Calculated properties

## ZrTiIr₂ [No. 63]
DFT-r2SCAN results
second-order elastic constant C11: 212 GPa
second-order elastic constant C12: 160 GPa
second-order elastic constant C13: 221 GPa
second-order elastic constant C22: 328 GPa
second-order elastic constant C23: 162 GPa
second-order elastic constant C33: 330 GPa

## CaLaNi₂ [No. 160]
r2SCAN+rVV10 results
second-order elastic constant C11: 82.9 GPa
second-order elastic constant C12: 45.4 GPa
second-order elastic constant C13: 14.8 GPa
second-order elastic constant C33: 51.9 GPa
second-order elastic constant C44: 8.8 GPa
second-order elastic constant C14: 3.6 GPa

## Lu2Zr2O7 [C2/m]
DFT-r2SCAN results
remark: elastically unstable
second-order elastic constant C46: 21.7 GPa

## Fe₂Sb₃Se [No. 6]
DFT-r2SCAN results
second-order elastic constant C46: -3.2 GPa